* C16H12N2O5Pb (#15): r2SCAN+rVV10 N 2p orbital occupancy per atom 3.5, normalized first moment of the occupied N 2p projected density of states about the VBM -4.85 eV, H 1s orbital occupancy per atom 0.7, normalized first moment of the occupied H 1s projected density of states about the VBM -6.08 eV, Pb 6s orbital occupancy per atom 1.9, normalized first moment of the occupied Pb 6s projected density of states about the VBM -5.28 eV
* AgBrCl (#8): r2SCAN+rVV10 Ag 4d orbital occupancy per atom 9.6, mean energy of the filled silver 4d states measured from the Fermi level -3.57 eV, Br 4p orbital occupancy per atom 5.3, mean energy of the filled bromine 4p states measured from the Fermi level -2.50 eV, Cl 3p orbital occupancy per atom 5.5, mean energy of the filled chlorine 3p states measured from the Fermi level -2.87 eV